{"formula": "Rb₂CsBr₃", "sg": "Immm", "xc": "HSE06", "calculated minimum direct band gap [eV]": 5.51, "calculated energy gap including spin-orbit interaction [eV]": 5.34, "calculated spin-orbit-corrected direct band-gap energy [eV]": 5.34}
{"formula": "Nb₂CuSr₃O₉", "sg": "C2/m", "xc": "r2SCAN+U", "⟨q_Bader⟩(Sr) [e]": 1.65, "⟨q_Bader⟩(Cu) [e]": 1.29, "⟨q_Bader⟩(Nb) [e]": 2.82, "⟨q_Bader⟩(O) [e]": -1.32}